Computed values

BaPb₃Se₄ (Cmmm) by MN15 → computed direct band gap 2.518 eV
MgLaSn (P4/nmm) by HSE → near-Fermi-level density of states (DOS, window half-width ≈ 0.2 eV) 0.664 states/eV per atom
BeZn₃Te₄ (R3m), +4.5% shear, axes [11̄00] and [0001] by HISS+SOC → computed band gap 2.53 eV
ordered AlP₀.₇₅As₀.₂₅ (Amm2), -3% (010) biaxial strain by PET-OMat-S (machine-learned potential) → mean atomic volume 20.7 Å³/atom
Si₇C (Amm2) by HSEsol → lowest optical phonon frequency at Γ (imaginary shown as negative) 91.06 cm^-1
plumbic oxide (PbO₂) (I4/m) by r2SCAN+rVV10 (remark: doubtful: it includes the strain energy of another functional's geometry) → formation energy per atom -0.93 eV atom⁻¹ [measured: PbO2 (tetragonal, P42/mnm): formation enthalpy -277.4 kJ/mol (298 K)]
SrMg2N2 (P-3m1), +1.5% uniaxial strain along [1-100], other dimensions held by MN12-SX → computed direct band gap 3.016 eV
CsRb₂BiF₆ (R3), under biaxial strain of +1% in the (0001) plane, other dimensions fixed by GGA-PBEsol → computed band gap 4.85 eV
CdHg6Te7 (R3m) by Stillinger-Weber (force field) → elastic stiffness constant C44 13.63 GPa, Poisson's ratio (Hill) 0.340, polycrystalline longitudinal sound velocity 2.838 km s⁻¹, transverse elastic wave velocity in the polycrystal 1.396 km s⁻¹, Debye temperature from elastic wave velocities 144.5 K
LuScZnIn (I4/mmm) by LDA → near-Fermi-level density of states (DOS, window half-width ≈ 0.4 eV) 0.686 states/eV per atom
K2Ag2ThS4 (C2/m), +0.8% uniaxial strain along [100] by r²SCAN → total energy per atom referenced to zero strain 0.358 meV/atom, stress along the uniaxial loading direction (positive for tension) 0.564 GPa
BaMgAl₃ (I4̄m2) by HSE → lowest optical phonon frequency at Γ (imaginary shown as negative) 110.8 cm^-1
IrCuAl₄ (R3̄m) by revTPSS → mean atomic volume 16.2 Å³/atom
Ga5As3Sb2 (I-4m2) by revPBE0 → computed band gap 1.45 eV [measured: GaAs0.6Sb0.4 (alloy, F-43m): band gap 0.95 eV (298 K, E0 transition; flash-evaporated films and bulk samples, optical measurement)]
Li₂AuAs (Cmcm) by WC (remark: doubtful: it includes the strain energy of another functional's geometry) → formation energy per atom -0.55 eV atom⁻¹
Ti₃Ni₂Ag₃ (P6̄2m) by optPBE-vdW → near-Fermi-level density of states (DOS, window half-width ≈ 0.2 eV) 0.965 states/eV per atom
Bi2AsN (P4/mmm) by HISS → elastic stiffness constant C33 221.8 GPa, elastic stiffness constant C44 35.80 GPa, Poisson's ratio (Hill) 0.260, polycrystalline longitudinal sound velocity 4.154 km s⁻¹, transverse elastic wave velocity in the polycrystal 2.365 km s⁻¹, Debye temperature from elastic wave velocities 281.3 K
ScZr₂Si (I4̄m2) by r²SCAN → mean atomic volume 20.0 Å³/atom
CuAsO₄ (I4̄) by LAK (remark: doubtful: it includes the strain energy of another functional's geometry) → formation energy per atom -1.02 eV atom⁻¹
Cs2LiSbBr6 (Fm-3m) by PET-MAD-S 1.6+D3(BJ) (machine-learned potential) → mean atomic volume 33.2 Å³/atom
LiAg₃O₂ (Amm2) by GGA-PBEsol → maximum phonon frequency at Γ (simulation cell) 624.4 cm^-1
CuZn3Te4 (P-43m) by r²SCAN → unit cell dimension a 6.040 Å, mass per unit volume 5.804 g cm⁻³, mean nearest-neighbour distance 2.588 Å, shortest Te–X distance (X in the first shell) 2.560 Å, longest Te bond length in the first coordination shell 2.634 Å
Sr₂AlO₃H (I4mm), 12 GPa by HSE → computed band gap 5.37 eV
HfZrRu₂Sn₂ (P4̄m2) by r²SCAN → mass per unit volume 9.287 g cm⁻³, mean nearest-neighbour distance 2.737 Å, unit cell dimension a 4.478 Å, unit cell dimension c 6.323 Å, mean Sn-site bond distance (CN = 4) 2.741 Å
BaInGeH (P3m1), in the SrInGeH lattice by r²SCAN → computed band gap 0.79 eV
Li₂TlAsI₆ (R3̄), +1% uniaxial deformation along [0001] by r2SCAN+SOC → total energy per atom referenced to zero strain 0.143 meV/atom, stress along the uniaxial loading direction (positive for tension) 0.121 GPa
MgTlSb (P4/nmm) by GLLB-SC → hole effective mass (harmonic mean over directions) 0.273 mₑ
Fe₂Co₃Si (P3̄m1) by HSEsol → computed band gap 0.00 eV
niobium disilicide (NbSi₂) (Cmcm), +1.2% (001) biaxial strain by r²SCAN → near-Fermi-level density of states (DOS, window half-width ≈ 0.2 eV) 0.386 states/eV per atom, total energy per atom referenced to zero strain 3.854 meV/atom, mean in-plane stress σ∥ (positive = tensile) 3.383 GPa
ordered Sn₀.₅Ge₀.₅O (P4mm), -3% (001) biaxial strain by rVV10 → unit cell dimension a 3.663 Å, unit cell dimension c 4.824 Å, mass per unit volume 5.729 g cm⁻³, mean nearest-neighbour distance 2.132 Å, shortest Sn–X distance (X in the first shell) 2.225 Å, longest Sn bond length in the first coordination shell 2.225 Å
Mo₂Si₂C (P6₃/mmc) by LDA+SOC → near-Fermi-level density of states (DOS, window half-width ≈ 0.2 eV) 0.464 states/eV per atom
Ag₃SbTe₄ (I4̄2m) by BEEF-vdW → mean atomic volume 35.2 Å³/atom